Simulation summary

r2SCAN with a full core hole gives an O atom (neighbours Ga at 1.81 Å (which has 4 O), Ga at 1.85 Å (4 O), Zn at 2.08 Å (4 O)) in non-crystalline InGaZnO4 (pristine, quenched model 5, 1 eV broadening, energies calibrated against the measured ZnO peak) (remark: such values missed their lab check; a learned potential made the glass) an oxygen K-edge photoabsorption onset (defined by σ reaching 0.25 Mb) of 532.73 eV, an O K-edge XAS intensity-weighted average energy (IWAE, 528–548 eV) of 538.51 eV and an oxygen K-shell absorption peak energy E_p (only peak) of 535.7 eV.
LAK with a full core hole on r2SCAN geometries predicts that an O atom (neighbours In at 2.03 Å (which has 6 O), In at 2.06 Å (6 O), In at 2.09 Å (6 O)) in amorphous oxide with a metal composition of In:Ga:Zn = 3:1:1 (pristine, quenched model 2, 1 eV broadening, energies calibrated against the measured ZnO peak) (remark: such values missed their lab check; a learned potential made the glass) has an oxygen K-edge photoabsorption onset (defined by σ reaching 0.25 Mb) of 531.61 eV, an O K-edge XAS intensity-weighted average energy (IWAE, 528–548 eV) of 538.36 eV, an energy of the 1st of 2 peaks in the oxygen K-edge X-ray absorption spectrum of 533.6 eV and an O K-edge photoabsorption peak location (no. 2 of 2) of 538.2 eV.
r2SCAN with half a core hole predicts that an O atom (neighbours In at 2.07 Å (which has 6 O), In at 2.12 Å (6 O), In at 2.21 Å (6 O), Zn at 2.30 Å (5 O)) in amorphous In-Ga-Zn oxide (In:Ga:Zn = 10:1:1) (defect-free, quenched sample 3, 1 eV broadening, energy scale calibrated to ZnO's measured peak) (remark: such values missed their lab check; a learned potential made the glass) has an oxygen K-edge photoabsorption onset (defined by σ reaching 0.25 Mb) of 531.19 eV, an O K-edge XAS intensity-weighted average energy (IWAE, 528–548 eV) of 538.43 eV, an energy of the 1st of 3 peaks in the oxygen K-edge X-ray absorption spectrum of 533.2 eV, an O K-edge photoabsorption peak location (no. 2 of 3) of 539.6 eV and an O K-edge XAS peak energy E_peak (3rd of 3) of 541.1 eV.
r2SCAN with half a core hole predicts that an O atom (neighbours Ga at 1.82 Å (which has 4 O), Zn at 1.94 Å (4 O), In at 2.10 Å (5 O)) in amorphous oxide with a metal composition of In:Ga:Zn = 1:1:2 (pristine, quenched model 2, 1 eV broadening, energies calibrated against the measured ZnO peak) (remark: such values missed their lab check; a learned potential made the glass) has an oxygen K-edge photoabsorption onset (defined by σ reaching 0.25 Mb) of 531.95 eV, an O K-edge XAS intensity-weighted average energy (IWAE, 528–548 eV) of 538.81 eV, an energy of the 1st of 2 peaks in the oxygen K-edge X-ray absorption spectrum of 536.5 eV and an O K-edge photoabsorption peak location (no. 2 of 2) of 539.9 eV.
r2SCAN with half a core hole predicts that an O atom (neighbours Ga at 1.87 Å (which has 4 O), Zn at 1.98 Å (4 O), In at 2.14 Å (5 O), Zn at 2.31 Å (4 O)) in amorphous In-Ga-Zn oxide (In:Ga:Zn = 5:1:3) (defect-free, quenched sample 4, 1 eV broadening, energy scale calibrated to ZnO's measured peak) (remark: such values missed their lab check; a learned potential made the glass) has an oxygen K-edge photoabsorption onset (defined by σ reaching 0.25 Mb) of 532.15 eV, an O K-edge XAS intensity-weighted average energy (IWAE, 528–548 eV) of 538.67 eV, an energy of the 1st of 2 peaks in the oxygen K-edge X-ray absorption spectrum of 535.3 eV and an O K-edge photoabsorption peak location (no. 2 of 2) of 543.0 eV.
r2SCAN with half a core hole gives an O atom (of a hydroxyl; neighbours Ga at 1.88 Å (which has 4 O), Ga at 2.12 Å (5 O), In at 2.39 Å (6 O); H at 0.999 Å; 1.0 Å from the defect) at interstitial H (charge +1; as a hydroxyl; nearest metals Ga at 2.3 Å, Ga at 2.3 Å, Ga at 2.5 Å, Ga at 2.9 Å and In at 3.2 Å) in amorphous In-Ga mixed oxide with a molar In-to-Ga ratio of 1:1 (1 eV broadening, energies calibrated against the measured ZnO peak) (remark: such values missed their lab check; a learned potential made the glass) an oxygen K-edge photoabsorption onset (defined by σ reaching 0.25 Mb) of 533.97 eV, an O K-edge XAS intensity-weighted average energy (IWAE, 528–548 eV) of 540.56 eV, an energy of the 1st of 3 peaks in the oxygen K-edge X-ray absorption spectrum of 535.6 eV, an O K-edge photoabsorption peak location (no. 2 of 3) of 538.7 eV and an O K-edge XAS peak energy E_peak (3rd of 3) of 540.7 eV.
r2SCAN with a full core hole predicts that an O atom (of a hydroxyl; neighbours Ga at 1.92 Å (which has 4 O), Zn at 2.09 Å (4 O), Zn at 2.14 Å (4 O); H at 1.004 Å; 1.0 Å from the defect) at interstitial H (charge +1; as a hydroxyl; nearest metals Ga at 2.5 Å, Zn at 2.5 Å, Zn at 2.5 Å, Zn at 2.6 Å and Zn at 2.9 Å) in amorphous oxide with a metal composition of In:Ga:Zn = 1:1:4 (1 eV broadening, energies calibrated against the measured ZnO peak) (remark: such values missed their lab check; a learned potential made the glass) has an oxygen K-edge photoabsorption onset (defined by σ reaching 0.25 Mb) of 534.19 eV, an O K-edge XAS intensity-weighted average energy (IWAE, 528–548 eV) of 539.35 eV, an energy of the 1st of 2 peaks in the oxygen K-edge X-ray absorption spectrum of 537.6 eV and an O K-edge photoabsorption peak location (no. 2 of 2) of 539.7 eV.
r2SCAN with a full core hole predicts that an O atom (neighbours Zn at 1.92 Å (which has 4 O), In at 2.03 Å (6 O), In at 2.13 Å (6 O); 3.4 Å from the defect) at an O vacancy (charge 0; the missing O was bonded to 2 In and 2 Zn; nearest metals In at 1.3 Å, In at 1.8 Å, Zn at 2.3 Å, Zn at 2.7 Å and Ga at 3.5 Å) in amorphous oxide with a metal composition of In:Ga:Zn = 2:1:1 (1 eV broadening, energies calibrated against the measured ZnO peak) (remark: such values missed their lab check; a learned potential made the glass; includes a lasting rearrangement of the glass) has an oxygen K-edge photoabsorption onset (defined by σ reaching 0.25 Mb) of 531.52 eV, an O K-edge XAS intensity-weighted average energy (IWAE, 528–548 eV) of 538.41 eV, an energy of the 1st of 3 peaks in the oxygen K-edge X-ray absorption spectrum of 533.3 eV, an O K-edge photoabsorption peak location (no. 2 of 3) of 539.1 eV and an O K-edge XAS peak energy E_peak (3rd of 3) of 544.9 eV.